## bare (100)-oriented copper surface, ordered monolayer of the amine C18H39N (R-NH2 → RNH2*, R = octadecyl), 4.51 molecules per nm², 2 per cell
rev-vdW-DF2 results
N$_{gauche}$ in the tails: 0 per cell
average number of bonds to the surface: 1 per molecule
average N(molecule)–Cu(surface) bond distance: 2.17 Å

## bare Mo(110), ordered monolayer of the amine C4H11N (R-NH2 → RNH2*, R = butyl), 4.77 molecules per nm², 1 per cell
rev-vdW-DF2 results
N$_{gauche}$ in the tails: 0 per cell
average number of bonds to the surface: 1 per molecule
adsorbate–surface N–Mo bond length: 2.31 Å